r2SCAN+rVV10 predicts that a Pt(100) (Fm-3m)/HfSe3(001) (P21/m) junction has a shortest nearest-neighbour distance across the interface of 2.39 Å and a dipole potential step across the interface of 0.95 eV.
r2SCAN+rVV10 with HSE06 band edges gives F-43m VFeSb(110) on P-4m2 AlInAs2(100) [zincblende (110)] a valence-band edge of the film above that of the substrate of 0.39 eV and a conduction-band edge of the film above that of the substrate of 0.44 eV.
r2SCAN+rVV10 predicts that Ag(111)/C-terminated WC(0001) has a separation work of 2.53 J m-2, an effective work of adhesion min(W_sep, 2γ_metal) of 2.48 J m-2, a Young–Dupré contact angle of 0 deg and a film–substrate separation of 1.85 Å.
r2SCAN+rVV10 gives a Cr3C(011) (Pnma)/Cu2HgGeS4(110) (I-42m) junction (remark: this method failed a lab check: work of separation) an ideal work of separation (W_sep) of 2.69 J m-2.
r2SCAN+rVV10 predicts that a MnIr(112) (P4/mmm)/GdGaO3(100) (Pnma) junction (remark: this method failed a lab check: work of separation) has an ideal work of separation (W_sep) of 2.16 J m-2.
r²SCAN gives a largely disordered BaMg gate on a-HfO2, with 4.5 interfacial O atoms per nm² (remark: a learned potential made the glass; this method failed its lab check) a metal gate effective work function of 3.253 eV.
r2SCAN with HSE06 band edges gives a film of Lu5Si3 on Si(111), with interfacial Be (remark: this method failed its lab check) a ΦBn of 0.25 eV and a ΦBp of 0.87 eV.
r2SCAN+rVV10 predicts that 1L SnS on an Al(110) electrode has a work of separation without relaxation of 0.850 J m-2, a vertical separation dz at the interface of 2.336 Å, a contact work function of 4.120 eV and a sheet-induced vacuum level shift of -0.266 eV.
r²SCAN predicts that interstitial Cu at the GaAs/Ge(110) interface (1.46×10¹⁴ atoms/cm²) (remark: another sort of site lies lower) has an energy of segregation from the germanium interior to the interface of -0.02 eV, an E(solute at interface) − E(solute in bulk GaAs) of -0.22 eV and a dopant energy difference (GaAs interior minus Ge interior) of 0.20 eV.
r2SCAN with HSE06 band edges predicts that Al on CdSe(0001) (remark: this method failed a lab check: a barrier's change between two contacts on one III–V crystal; this method failed a lab check: a barrier's change between two nitrides or other such compounds on Si or Ge) has a ΦBn of -0.38 eV and a ΦBp of 1.79 eV. Experiment gives Al on CdSe a Schottky barrier for electrons of 0.98 eV (evaporated film, capacitance measurements).
r2SCAN with HSE06 band edges predicts that a film of AuZn on O-terminated diamond(111) (remark: this method failed its lab check) has a ΦBn of 4.14 eV and a ΦBp of 1.16 eV.
r2SCAN+rVV10 predicts that R-3m PdCoO2(01-12) on Pmc21 InGaN2(100) [wurtzite (11-20)] has a shortest nearest-neighbour distance across the interface of 1.96 Å and a dipole potential step across the interface of 0.25 eV.
r²SCAN predicts that a Hf3Al gate on a-Al2O3 (remark: a learned potential made the glass) has a Φm,vac (separated metal slab) of 3.608 eV and an ideal work of separation with unrelaxed surfaces of 3.041 J m-2.
r2SCAN+rVV10 predicts that a PtCoO2(01-12) (R-3m)/AuBr(001) (P42/ncm) junction (remark: this method failed a lab check: work of separation) has an ideal work of separation (W_sep) of 0.38 J m-2.
r2SCAN+rVV10 predicts that Im-3m Fe(111) on I4/mcm TlInTe2(110) (remark: this method failed a lab check: work of separation) has an ideal work of separation (W_sep) of 1.46 J m-2.
r2SCAN+rVV10 gives Cu3Au(111)/WO2(100) a separation work of 1.38 J m-2, an effective work of adhesion min(W_sep, 2γ_metal) of 1.38 J m-2, a Young–Dupré contact angle of 99 deg and a film–substrate separation of 1.95 Å.